DFT results

Q: What does r2SCAN+rVV10 give for Hf0.5Zr0.5O2 in the tetragonal P42/nmc structure with K replacing 6.25% of the cations, charge-balanced by vacancies on 4.69% of the O sites (stress-free, one quasi-random Hf15Zr15K2O61 cell) (remark: the tetragonal cell is distorted, and is tetragonal only on average)?
A: The average Bader charge per K atom is 0.81 e, the average Bader charge per Hf atom is 2.72 e, the average Bader charge per Zr atom is 2.69 e and the average Bader charge per O atom is -1.36 e.